Q: What does rev-vdW-DF2 give for the decomposition of surface-bound BHF to surface-bound BF and hydrogen adatom on Mo(110)?
A: The stretched B-H bond length in the TS geometry (bond breaking) is 1.61 angstrom, the magnitude of the imaginary frequency at the transition state in the rigid-slab approximation is 241 cm^-1, the net adsorbate charge at the transition state from Bader analysis is -0.71 e and the change in forward activation energy on including zero-point energy is -0.07 eV.

Task: estimate the rev-vdW-DF2 result for the reaction BH2N(CH3)2* → BHN(CH3)2* + H* on W(110).
Answer: stretched B-H bond length in the TS geometry (bond breaking) 2.11 angstrom, magnitude of the imaginary frequency at the transition state in the rigid-slab approximation 581 cm^-1, net adsorbate charge at the transition state from Bader analysis -0.82 e and change in forward activation energy on including zero-point energy -0.12 eV

Q: What does rev-vdW-DF2 give for the surface reaction BHN(C(CH3)(NCH3))(CH3)(ads) → BN(C(CH3)(NCH3))(CH3)(ads) + H(ads) on Rh(111)?
A: The stretched B-H bond length in the TS geometry (bond breaking) is 1.94 angstrom, the magnitude of the imaginary frequency at the transition state in the rigid-slab approximation is 327 cm^-1, the net adsorbate charge at the transition state from Bader analysis is 0.02 e and the change in forward activation energy on including zero-point energy is -0.07 eV.

Task: estimate the rev-vdW-DF2 result for the reaction BH3* → BH2* + H* on Ir(111) (remark: the saddle is mainly another motion than the bond's breaking; further bonds break past the saddle).
Answer: stretched B-H bond length in the TS geometry (bond breaking) 1.39 angstrom, magnitude of the imaginary frequency at the transition state in the rigid-slab approximation 465 cm^-1, net adsorbate charge at the transition state from Bader analysis 0.02 e and change in forward activation energy on including zero-point energy -0.02 eV

Q: What does rev-vdW-DF2 give for the decomposition of surface-bound BH2 to surface-bound BH and hydrogen adatom on Ni(111)?
A: The stretched B-H bond length in the TS geometry (bond breaking) is 1.54 angstrom, the magnitude of the imaginary frequency at the transition state in the rigid-slab approximation is 386 cm^-1, the net adsorbate charge at the transition state from Bader analysis is -0.06 e and the change in forward activation energy on including zero-point energy is -0.08 eV.

Task: estimate the rev-vdW-DF2 result for the reaction BH2Cl* → BHCl* + H* on Ru(0001).
Answer: stretched B-H bond length in the TS geometry (bond breaking) 2.09 angstrom, magnitude of the imaginary frequency at the transition state in the rigid-slab approximation 293 cm^-1, net adsorbate charge at the transition state from Bader analysis -0.30 e and change in forward activation energy on including zero-point energy -0.09 eV